According to rSCAN, Pt5Ag (P4/mmm, No. 123) ((100)-plane biaxial strain: +1.6%) has an electronic DOS in a window of about ±0.2 eV centered on the Fermi energy of 1.355 states/eV per atom.
At the r²SCAN+SOC level, WCo4 (I4/m, No. 87) shows an electronic DOS in a window of about ±0.2 eV centered on the Fermi energy of 0.744 states/eV per atom, a largest atomic spin magnetic moment of 1.457 μB and a maximum magnitude of the site-projected orbital moment of 0.063 μB.
According to rVV10, Si2H7NS (Cc, No. 9) (+1.5% (001) biaxial strain, out-of-plane dimension fixed) has a me* of 0.47 m_e.
According to PET-OMat-S (machine-learned potential), LaPdInGa2 (Imm2, No. 44) has a bulk modulus B0 of 74 GPa.
According to SevenNet-0 (machine-learned potential), CdMg3S2Te2 (R3m, No. 160) has a shear modulus (VRH average) of 14.46 GPa, an isotropic Young's modulus in the Voigt–Reuss–Hill (VRH) scheme of 38.73 GPa, a C11 of 65.78 GPa, a C12 of 31.76 GPa, a C13 of 26.04 GPa and a C33 of 62.37 GPa.
At the PET-OMat-S (machine-learned potential) level, LiS (Fm-3m, No. 225) shows a ΔEf of -0.52 eV/atom.
At the PET-OMat-S (machine-learned potential) level, V2Ta3Si4 (P21/c, No. 14) shows a lowest optical phonon frequency at Γ (imaginary shown as negative) of 92.31 1/cm.
At the PET-MAD-S 1.6 (machine-learned potential) level, Fr3Rb2AgSbP (R3m, No. 160) shows a C11 of 24.00 GPa, a C12 of 18.18 GPa, a C13 of 5.29 GPa, a C33 of 30.06 GPa and a C44 of -5.73 GPa.
At the HSE06+BSE level, AsF3 (P63/mmc, No. 194) shows an exciton binding energy (lowest direct state) of 0.618 eV, an energy of the lowest optically active exciton of 4.407 eV, an onset energy of strong light absorption (abs. coeff. 10/μm) of 4.217 eV, an optical reflectivity at a wavelength of 589 nm of 17.31 % and a real part of the complex refractive index at 589 nm of 2.425.
According to DFT-r2SCAN, CuCdAlO3 (Cm) has a density of 5.603 g/cm3, an average nearest-neighbor distance ⟨dNN⟩ of 1.872 angstrom, a lattice parameter a of 10.84 angstrom, a lattice parameter b of 3.119 angstrom, a unit cell dimension c of 4.740 angstrom and a β angle of the conventional unit cell of 111.8 degrees.
At the HSE12s level, Ag4Ni4Bi (I4/mmm, No. 139) shows a total magnetic moment per atom of 0.45 μB/atom.
According to DFT-PBEsol, LiNi2 (Pnma, No. 62) (using the MgNi2 cell parameters) has a longitudinal sound velocity vl (polycrystalline) of 3.996 km/s, a polycrystalline transverse sound velocity of 2.244 km/s and a Debye temperature ΘD from the average sound velocity of 322.5 K.
At the DFT-r2SCAN level, Co8Al (I4/mmm, No. 139) (FM) shows a volume of 11.2 Å^3/atom.
At the AM05 level, HfZrTiSiS8 (I-4, No. 82) (remark: without LO-TO splitting) shows a highest phonon wavenumber at q = 0 (without LO–TO splitting) of 493 1/cm.
At the DFT (LDA) level, YInF6 (R-3, No. 148) (remark: doubtful: it relaxed to a cell whose proportions differ from the given one's by over 8%) shows a volume of 13.9 Å^3/atom.
According to DFT-PBEsol, TbMnSb2 (P4/nmm, No. 129) (+2.4% (001) biaxial strain, out-of-plane dimension fixed) has an average nearest-neighbor distance ⟨dNN⟩ of 2.920 angstrom, a shortest Mn–X distance (X in the first shell) of 2.687 angstrom and a maximum distance from Mn to its first-shell neighbors of 3.361 angstrom.